Simulation summary

## interstitial oxygen in amorphous InGaZnO4 quenched at 270 K/ps, at a site where it rests at charge 0 as a peroxide ion, with O bonded to Ga at 2.10 Å, In at 2.19 Å, Ga at 2.28 Å, and O bonded to In at 2.22 Å, In at 2.24 Å
HSE results
remark: a learned potential made the glass; not checked against measurements, and a related check on crystals missed; a single hole may be bound too weakly; one site in one model; includes a lasting rearrangement of the glass
effective correlation energy U: -0.43 eV

## W5Si3 (I4/mcm), 0.2 at.% excess Si
PBEsol + transition-state theory with r2SCAN vibrations results
remark: the same calculation in r2SCAN missed its lab check on diffusion in compounds; leaves out a mechanism that could be faster; a lower path may exist
Arrhenius activation energy at 300 °C of the net-transport (not tracer) diffusivity of Si (in the basal plane): 4.30 eV
log10 of the net-transport (not tracer) diffusivity of Si in cm²/s at 100 °C (in the basal plane): -62.8
log10 of the net-transport (not tracer) diffusivity of Si in cm²/s at 300 °C (in the basal plane): -42.6
log10 of the net-transport (not tracer) diffusivity of Si in cm²/s at 400 °C (in the basal plane): -36.9

## gas-phase dissociation BCl(NMe3) → B(NMe3) + Cl
r2SCAN-D4//ωB97X-D3(BJ) results
remark: not checked against measurements
bond dissociation energy at 0 K: 4.78 eV

## ZrO2, tetragonal, S.G. P42/nmc, 3.12% of cation sites occupied by Ge, zero external stress, random alloy modelled by one Zr31GeO64 SQS
r2SCAN+rVV10 results
density: 6.083 g/cm³
effective polar phonon frequency: 226 cm-1